Simulation summary

2H-silicon carbide, [1$\bar{1}$00], [11$\bar{2}$0] shear strain component = +3%; HSE06; computed band gap 3.16 eV; vs measured: unstrained SiC (2H, P63mc): band gap 3.2 eV